Computed values

compound	symmetry	functional	result
Ba3U4O12	C2/m	r2SCAN+U	atomic volume 17.7 Å³/atom
Rb2Sb4O11	C2/m	r2SCAN	elastic modulus c11 142 GPa; elastic modulus c12 47.5 GPa; elastic modulus c13 54.8 GPa; elastic modulus c22 172 GPa; elastic modulus c23 43.8 GPa; elastic modulus c33 169 GPa
Fe2RhPt6	C2/m	r2SCAN	G 88.3 GPa; Young's modulus 236 GPa; Poisson's ratio σ 0.34; D_calc 17.5 g/cm3; K 242 GPa; universal anisotropy 0.73
Sc3RuRh2Al3	P-62m	r2SCAN	magnitude of e²qQ/h at the Ru site 97.1 MHz; highest pure quadrupole resonance frequency of ruthenium 29.1 MHz; electric field gradient (EFG) Vzz at rhodium nuclei 8.54 ×10²¹ V/m²; EFG asymmetry parameter η at the Rh site 0.00; electric field gradient (EFG) Vzz at aluminum nuclei -1.46 ×10²¹ V/m²; EFG asymmetry parameter η at the Al site 0.59
Sc2AuSi	Amm2	r2SCAN	compression modulus 104 GPa
RbAg3Te2	C2/m	r2SCAN+SOC	valence-band spin splitting Δv 0.00 meV; k-linear spin-splitting coefficient of the valence band 0.00 eV Å; conduction-band spin splitting 0.00 meV; CB spin-splitting coefficient α 0.00 eV Å
TaFeB	P-62m	r2SCAN	magnetic polarization J 0.12 T; spin polarization of the density of states at the Fermi level 28 %
CaMn2O(PO4)2	Pnma	r2SCAN+U	heat of formation -2.58 eV per atom